DFT results

r²SCAN+rVV10 gives the antipolar Pbca phase of ZrO2 with Co substituted on 9.38% of the cation sites and 4.69% of the O sites vacant for charge compensation (stress-free, Zr29Co3O61 SQS supercell, one configuration) an effective coordination number of Co of 5.1, a mean bond length of Co of 2.076 Å, an effective coordination number of Zr of 6.6, a mean bond length of Zr of 2.140 Å, an effective coordination number of O of 3.4 and a mean bond length of O of 2.136 Å.
r²SCAN+rVV10 predicts that HfO2:Co (Pca2₁, 6.25% cation-site substitution, 3.12% of O sites vacant for charge balance) (stress-free, Hf30Co2O62 SQS supercell, one configuration) has an effective coordination number of Co of 5.5, a mean bond length of Co of 2.114 Å, an effective coordination number of Hf of 6.6, a mean bond length of Hf of 2.123 Å, an effective coordination number of O of 3.4 and a mean bond length of O of 2.122 Å.
r²SCAN+rVV10 gives the antipolar Pbca phase of Hf0.5Zr0.5O2 with Co substituted on 9.38% of the cation sites and 4.69% of the O sites vacant for charge compensation (stress-free, Zr15Hf14Co3O61 SQS supercell, one configuration) an effective coordination number of Co of 5.6, a mean bond length of Co of 2.124 Å, an effective coordination number of Hf of 6.5, a mean bond length of Hf of 2.119 Å, an effective coordination number of Zr of 6.6 and a mean bond length of Zr of 2.138 Å.
r²SCAN+rVV10 gives Hf0.5Zr0.5O2 in the tetragonal P42/nmc structure with Co replacing 3.12% of the cations, charge-balanced by vacancies on 1.56% of the O sites (stress-free, Zr16Hf15CoO63 SQS supercell, one configuration) an effective coordination number of Co of 4.3, a mean bond length of Co of 2.048 Å, an effective coordination number of Hf of 6.6, a mean bond length of Hf of 2.134 Å, an effective coordination number of Zr of 6.7 and a mean bond length of Zr of 2.154 Å.